## CoAg [R-3m, #166], (11-20)-oriented surface, 5.4 Å thick film
PBE results
mean distance to the nearest neighbour: 2.464 Å
distance between the film's outermost nuclei: 4.327 Å
shortest distance between two atoms: 2.281 Å

## RuNiGeSi [P2_1, #4], (001)-oriented surface, 4.8 Å thick film
PBE results
mean distance to the nearest neighbour: 2.333 Å
distance between the film's outermost nuclei: 3.746 Å
shortest distance between two atoms: 2.265 Å

## ordered Hf0.25Zr0.75SnTe4, 2D slab
LDA results
mean distance to the nearest neighbour: 2.862 Å
height between the outermost atoms: 3.550 Å
lattice constant a: 14.13 Å
lattice constant b: 15.48 Å
mean distance from Zr to its 6 nearest neighbours: 2.859 Å
mean distance from Hf to its 6 nearest neighbours: 2.838 Å

## AgCu2AuSn2 [I4mm], (100) surface, 4.2 Å film
PBE results
mean distance to the nearest neighbour: 2.612 Å
distance between the film's outermost nuclei: 4.087 Å
shortest distance between two atoms: 2.533 Å

## InSe [Pnnm], (010) surface, 5.6 Å film
PBE results
mean distance to the nearest neighbour: 2.800 Å
distance between the film's outermost nuclei: 3.031 Å
shortest distance between two atoms: 2.800 Å

## ordered Mg0.5Hg0.5S [P4/mmm, #123], (110)-oriented surface, 8.1 Å thick film
PBE results
mean distance to the nearest neighbour: 2.644 Å
distance between the film's outermost nuclei: 5.718 Å
shortest distance between two atoms: 2.506 Å

## VPtNi [Imm2, #44], (100)-oriented surface, 5.3 Å thick film
PBEsol results
mean distance to the nearest neighbour: 2.444 Å
distance between the film's outermost nuclei: 3.770 Å
shortest distance between two atoms: 2.416 Å

## ZrTiW2N2 [Amm2], (010) surface, 14.1 Å film
PBE results
remark: doubtful: the cells may differ in a second way, such as a distortion that only some of them made, so their differences needn't come from the stated change
mean distance to the nearest neighbour: 2.091 Å
distance between the film's outermost nuclei: 12.92 Å
shortest distance between two atoms: 2.003 Å